FeCo3Ga2 (space group P4/mmm), (110) surface, 6.0 Å film
functional: PBEsol
surface energy: 2.03 J/m²

InGaAsSb(110) (space group P4mm), film 16.1 angstroms in thickness
functional: r2SCAN
density of states within about 0.2 eV of the Fermi level: 0.273 states/eV per atom

BaYCo4P4 (space group P4/mmm), neutral missing Y atom, 40-atom cell, μ_i = μ_i(pure element)
functional: MACE-MPA-0 (machine-learned potential)
formation energy: 3.24 eV

YSeF (space group P4/nmm), neutral Y vacancy, 24-atom cell
functional: r2SCAN
largest shift of a host atom: 0.236 Å

In2SnTe (space group I-42d), Cd at the In position, 1 in every 16 substituted
functional: r2SCAN
remark: doubtful: the moment doesn't fit the electron count, so bands are partly filled on this k-mesh
net spin moment of the cell: 0.739 μB
largest spin moment on one atom: 0.082 μB

Ca3NTe (space group Pm-3m), neutral missing Te atom, 40-atom cell, μ_i = μ_i(pure element)
functional: MACE-MPA-0 (machine-learned potential)
formation energy: 3.59 eV

nickel metavanadate(001) (space group C2/c), film 8.0 angstroms in thickness
functional: mBEEF
ionization potential: 8.41 eV

Mg5MnPt6 (space group Immm), neutral missing Pt atom (next to 7 Mg, 1 Mn and 4 Pt), supercell of 24 atoms
functional: r2SCAN+rVV10
density of states within about 0.4 eV of the Fermi level: 0.260 states/eV per atom
spin polarisation near the Fermi level: -8.26 %
net spin moment of the cell: 9.036 μB
largest spin moment on one atom: 4.224 μB

Ta5Al3C (space group P-31m)
functional: HISS
density of states within about 0.4 eV of the Fermi level: 0.256 states/eV per atom

GaBP2(11-20) (space group P3m1), film 3.5 angstroms in thickness
functional: HSE06
calculated band gap: 2.10 eV

AgHS (space group Aem2), sheet, 1 layer
functional: evGW0@r2SCAN
calculated smallest direct gap: 4.422 eV

Sc2Pt2Ga3Al (space group Cm)
functional: r2SCAN
volume: 16.9 Å³ per atom